First-principles data

compound	space group	case	functional	magnetic moment [μB per atom]	measured
Mn2SeTe	P-6m2, No. 187	+1.6% biaxial strain in the (0001) plane	PBE	0.00	-
PdFeB	Ima2, No. 46	on the lattice of FeCoB	PBEsol	0.56	-
CrCuLiF6	P4_2nm, No. 102	-	PBE+U	0.22	-
L12 FePd3	-	-	r2SCAN	1.10	saturation moment per atom 1 μB (Cu3Au type, approximate value)
TiBiFe2O6	R3	+2% biaxial strain in the (0001) plane	PBEsol	0.00	-
InFeBi2O6	R3, No. 146	-	LDA+U	0.50	-
VAgSi2O6	C2/c, No. 15	-	r2SCAN	0.20	-
NbNiAgO4	P4_322, No. 95	-	r2SCAN	0.29	-